Computed values

Compound, System, Functional, Remark, Result
"surface reaction cyclo[CH(SiCl)CHCHCHCH](ads) → cyclo[CH(Si)CHCHCHCH](ads) + Cl(ads) on IrSi(011) (Si termination, b < a < c setting)", -, optB88-vdW//rev-vdW-DF2, not checked against measurements, reaction energy at infinite separation of the adsorbed species -0.04 eV
splitting of SiH3SiHSiH3* into SiH3SiH* + SiH3* on the mixed cobalt/silicon-terminated CoSi2(110) surface, -, RPBE//rev-vdW-DF2, not checked against measurements; an adsorbate has partly split, reaction energy at infinite separation of the adsorbed species -0.50 eV
Langmuir–Hinshelwood step RhCl3* + BH2* → RhCl2* + BH2Cl* on Rh(111), -, rev-vdW-DF2, this method puts whole depositions too far uphill, reaction energy at infinite separation of the adsorbed species 0.06 eV
the reaction HCOO* → HCO* + O* on Mo(111), -, r2SCAN+rVV10//rev-vdW-DF2, not checked against measurements, reaction energy at infinite separation of the adsorbed species -0.32 eV
surface reaction Al(C2H5)3F* → Al(C2H5)3* + F* on the Al-terminated γ-TiAl(110) surface, -, RPBE//rev-vdW-DF2, this method puts whole depositions too far uphill, reaction energy at infinite separation of the adsorbed species 0.69 eV
"Ru(0001), with a quarter layer of O in hcp hollows (2×2)", "reaction RuO4 → RuO3* + O*, 1.01 nm² cell", optB88-vdW//r2SCAN+rVV10, not checked against measurements, ΔE_rxn (separated reactants → adsorbed products) -2.97 eV
amorphous AlN, "reaction Al-N + NH3 → Al-NH2 + H-N of one molecule with one Al-N bond, at one 1.86 Å bond picked for a low transition state, with the attacked Al bonded to 4 N, and the leaving N to 4 Al at angles of 86°, 107° and 162° to the bond", PBE0-D3(BJ) on r2SCAN+rVV10 geometries, the same calculation in r2SCAN+rVV10 missed its lab check on reaction energies; a learned potential made the glass; other bonds change too; the search is unsure in glasses with a metal; the attacked bond doesn't fully break, "ΔrE relative to the infinitely separated molecule and glass, negative if exoergic -0.50 eV"
a-Si3N4 with an areal density of 4.3 per nm² for NH2 and 4.3 per nm² for NH, "reaction N-H* + SiMe2(NMe2)2 → N-SiMe2(NMe2)* + HNMe2 (SiMe2(NMe2)2 = bis(dimethylamino)dimethylsilane), 1.16 nm² cell", HSE06-D3(BJ)//r2SCAN+rVV10, not checked against measurements; its edge-sharing tetrahedra may be unusually reactive; one patch of a glass that a learned potential made; the slab has a lower form, "ΔE_rxn (separated reactants → adsorbed products) -1.10 eV; reaction energy to the fully separated products, referenced to the separated reactants -0.62 eV; gaseous product desorption energy 0.48 eV"
bond cleavage in SiH3SiH2* yielding SiH3* and SiH2* on a hexagonal MoSi2(10-11) surface terminated by Si atoms, -, RPBE//rev-vdW-DF2, not checked against measurements; a bond is so stretched that an adsorbate may be little more than its pieces, reaction energy at infinite separation of the adsorbed species -0.59 eV
a-SiO2 (4.1 OH/nm²), "reaction O-H* + Ru(EtCp)2 → O-Ru(EtCp)* + EtCpH (Ru(EtCp)2 = bis(ethylcyclopentadienyl)ruthenium) at a full inhibitor layer of butyl(dimethylamino)dimethylsilane (bound by SiMe2(nBu)(NMe2) + H* → SiC6H15* + C2H7N; 2.1 per nm²), 1.45 nm² cell", optB88-vdW//r2SCAN+rVV10, not checked against measurements; one patch of a glass that a learned potential made; the slab has a lower form, ΔE_rxn (separated reactants → adsorbed products) 0.98 eV
a-HfO2 (6.7 OH/nm²), "reaction [C2H5O]* + MoO2Cl2 → Cl* + [C2H5O]MoO2Cl at a full inhibitor layer of ethanol (bound by EtOH + OH* → C2H5O* + H2O; 5.9 per nm²), 1.19 nm² cell", rev-vdW-DF2//r2SCAN+rVV10, not checked against measurements; in the adsorbed product the ligand only bridges to the surface; one patch of a glass that a learned potential made, ΔE_rxn (separated reactants → adsorbed products) -0.06 eV
elementary step CHCCHCHC* + * → CCHCHC* + CH* on W(110), -, rev-vdW-DF2, not checked against measurements, reaction energy at infinite separation of the adsorbed species -0.34 eV